Computed values

Task: estimate the r²SCAN result for an O atom (bonded to 3 Ga at 1.82 to 1.88 Å) (the higher in coupling of 2 such) in non-crystalline In-Ga oxide of metal composition In:Ga = 1:5 (defect-free, quenched sample 4) (remark: such values missed their lab check; a learned potential made the glass).
Answer: ¹⁷O quadrupole coupling C_Q (eQV_zz/h) 5.26 MHz and quadrupolar asymmetry 0.51

Task: estimate the HSE06 on r2SCAN geometries result for an O atom (bonded to 3 In and 1 Ga; 2.84 Å from the defect) at an O vacancy holding two H (charge 0; as two H on metals; the missing O was bonded to 3 In and 1 Ga; nearest metals In at 2.1 Å, Ga at 2.2 Å, In at 2.4 Å, In at 2.4 Å and Ga at 3.7 Å) in non-crystalline In–Ga–Zn oxide with [In]:[Ga]:[Zn] = 3:2:1 (remark: such values missed their lab check; a learned potential made the glass; the sign means little, as η is near 1).
Answer: ¹⁷O quadrupole coupling C_Q (eQV_zz/h) -2.00 MHz

Q: What does LAK on r2SCAN geometries give for an O atom (bonded to 4 In; 3.46 Å from the defect) at an O vacancy (charge 0; the missing O was bonded to 2 In and 2 Zn; nearest metals In at 1.7 Å, In at 2.0 Å, Zn at 2.1 Å, Zn at 2.5 Å and In at 3.6 Å) in non-crystalline In-Zn oxide of metal composition In:Zn = 1:1 (remark: such values missed their lab check; a learned potential made the glass)?
A: The ¹⁷O quadrupole coupling C_Q (eQV_zz/h) is -2.04 MHz.

Task: estimate the r²SCAN result for an O atom (neighbours Ga at 1.98 Å (which has 4 O), In at 2.15 Å (5 O), In at 2.22 Å (5 O), In at 2.27 Å (5 O); 2.7 Å from the defect) at an O vacancy (charge 0; the missing O was bonded to 4 In; nearest metals In at 1.5 Å, In at 2.2 Å, In at 2.2 Å, In at 2.5 Å and In at 3.7 Å) in non-crystalline In-Ga oxide of metal composition In:Ga = 3:1 (remark: such values missed their lab check; a learned potential made the glass).
Answer: ¹⁷O quadrupole coupling C_Q (eQV_zz/h) 2.37 MHz and quadrupolar asymmetry 0.17

Task: estimate the r²SCAN result for an O atom (bonded to 2 Ga and 1 Zn; 3.51 Å from the defect) at interstitial H (charge +1; as a hydroxyl; nearest metals Zn at 2.3 Å, Ga at 2.4 Å, Ga at 2.9 Å, Zn at 3.0 Å and Ga at 3.1 Å) in non-crystalline Ga-Zn oxide of metal composition Ga:Zn = 2:1 (remark: such values missed their lab check; a learned potential made the glass; includes a lasting rearrangement of the glass).
Answer: ¹⁷O quadrupole coupling C_Q (eQV_zz/h) 5.35 MHz and quadrupolar asymmetry 0.37

Task: estimate the LAK on r2SCAN geometries result for an O atom (bonded to 3 In and 1 Ga; 2.95 Å from the defect) at an O vacancy holding one H (charge -1; as H on metal; the missing O was bonded to 3 Ga; nearest metals Ga at 1.7 Å, Ga at 2.0 Å, Ga at 2.2 Å, Ga at 3.0 Å and Zn at 3.3 Å) in a-InGaZnO4 (cooling rate 3 K/ps) (remark: such values missed their lab check; a learned potential made the glass; metals trap two of the electrons, and in HSE06 such forms are almost never as stable as charge +1).
Answer: ¹⁷O quadrupole coupling C_Q (eQV_zz/h) -2.41 MHz

Task: estimate the LAK on r2SCAN geometries result for an O atom (bonded to 2 In and 1 Zn; to 2 In and 2 Zn without the defect; 1.61 Å from the defect) at interstitial H (charge +1; as a hydroxyl; nearest metals Zn at 2.3 Å, In at 2.7 Å, Zn at 2.8 Å, In at 2.9 Å and Zn at 3.0 Å) in non-crystalline In-Zn oxide of metal composition In:Zn = 1:2 (remark: such values missed their lab check; a learned potential made the glass; includes a lasting rearrangement of the glass).
Answer: ¹⁷O quadrupole coupling C_Q (eQV_zz/h) 3.21 MHz

Q: What does r²SCAN give for an O atom (bonded to 1 In and 2 Ga at 1.83 to 2.18 Å) (the higher in coupling of 2 such) in amorphous In-Ga oxide (In:Ga = 1:2) (defect-free, quenched sample 8) (remark: such values missed their lab check; a learned potential made the glass)?
A: The ¹⁷O quadrupole coupling C_Q (eQV_zz/h) is 6.26 MHz and the quadrupolar asymmetry is 0.64.

Task: estimate the r²SCAN result for an O atom (bonded to 1 In and 3 Zn at 1.90 to 2.34 Å) in non-crystalline In–Ga–Zn oxide with [In]:[Ga]:[Zn] = 1:1:4 (defect-free, quenched sample 5) (remark: such values missed their lab check; a learned potential made the glass; the sign means little, as η is near 1).
Answer: ¹⁷O quadrupole coupling C_Q (eQV_zz/h) 3.81 MHz and quadrupolar asymmetry 0.96

Q: What does HSE06 on r2SCAN geometries give for an O atom (bonded to 2 Ga and 1 Zn; to 2 Ga without the defect; 3.18 Å from the defect) at an O vacancy (charge 0; the missing O was bonded to 2 In, 1 Ga and 1 Zn; nearest metals In at 1.9 Å, Ga at 2.2 Å, Zn at 2.4 Å, In at 2.8 Å and Ga at 3.5 Å) in non-crystalline In–Ga–Zn oxide with [In]:[Ga]:[Zn] = 2:3:1 (remark: such values missed their lab check; a learned potential made the glass)?
A: The ¹⁷O quadrupole coupling C_Q (eQV_zz/h) is -5.54 MHz.

Task: estimate the r²SCAN result for an O atom (bonded to 4 In; 3.34 Å from the defect) at an O vacancy holding one H (charge -1; as H on metal; the missing O was bonded to 1 In, 2 Ga and 1 Zn; nearest metals Ga at 1.6 Å, Ga at 1.6 Å, Zn at 2.1 Å, In at 2.1 Å and In at 3.7 Å) in non-crystalline In–Ga–Zn oxide with [In]:[Ga]:[Zn] = 2:1:1 (remark: such values missed their lab check; a learned potential made the glass; it may ionize in a larger cell; metals trap two of the electrons, and in HSE06 such forms are almost never as stable as charge +1).
Answer: ¹⁷O quadrupole coupling C_Q (eQV_zz/h) -2.51 MHz and quadrupolar asymmetry 0.14

Q: What does r²SCAN give for an O atom (bonded to 2 Ga and 1 Zn; 2.91 Å from the defect) at an O vacancy holding one H (charge +1; as H on metal; the missing O was bonded to 1 Ga and 3 Zn; nearest metals Zn at 2.0 Å, Zn at 2.0 Å, Ga at 2.1 Å, Zn at 2.1 Å and Ga at 3.2 Å) in non-crystalline Ga-Zn oxide of metal composition Ga:Zn = 1:1 (remark: such values missed their lab check; a learned potential made the glass)?
A: The ¹⁷O quadrupole coupling C_Q (eQV_zz/h) is 5.06 MHz and the quadrupolar asymmetry is 0.71.